- Zr5AlSn3 (P63/mcm), r2SCAN structure: LAK + Boltzmann transport with a constant mean free path (remark: not checked against measurements) transverse ordinary magnetoresistance Δρ/ρ0 (three-axis mean, B × mean free path = 100 T·nm) 4.5 %, transverse ordinary magnetoresistance Δρ/ρ0 (three-axis mean, B × mean free path = 1000 T·nm) 88 %, relative resistivity change from orbital motion in a longitudinal magnetic field, averaged over three axes at Bℓ = 100 T nm 1.9 %, relative resistivity change from orbital motion in a longitudinal magnetic field, averaged over three axes at Bℓ = 1000 T nm 26 %
- BaPt5 (P6/mmm), after r2SCAN structural relaxation: r2SCAN + Boltzmann transport with a constant mean free path (remark: not checked against measurements) transverse ordinary magnetoresistance Δρ/ρ0 (three-axis mean, B × mean free path = 100 T·nm) 3.3 %, transverse ordinary magnetoresistance Δρ/ρ0 (three-axis mean, B × mean free path = 1000 T·nm) 60 %, relative resistivity change from orbital motion in a longitudinal magnetic field, averaged over three axes at Bℓ = 100 T nm 1.3 %, relative resistivity change from orbital motion in a longitudinal magnetic field, averaged over three axes at Bℓ = 1000 T nm 14 %